Simulation summary

An O atom (of a hydroxyl; neighbours Ga at 1.91 Å (which has 4 O), In at 2.21 Å (6 O); H at 0.974 Å; 0.97 Å from the defect) at interstitial H (charge -1; as a hydroxyl; nearest metals Ga at 2.5 Å, Ga at 2.7 Å, In at 2.7 Å, Zn at 2.7 Å and Ga at 2.8 Å) in amorphous InGaZnO4 (a-InGaZnO4) was studied in LAK ΔSCF on r²SCAN geometries (remark: a learned potential made the glass; it may ionize in a larger cell; metals trap two of the electrons, and in HSE06 such forms are almost never as stable as charge +1; includes a lasting rearrangement of the glass; without the cell's charged background, about 0.2 eV higher per unit of positive charge), where its O 1s core-level shift (CLS) from the mean O binding energy in the pristine film equals 1.76 eV.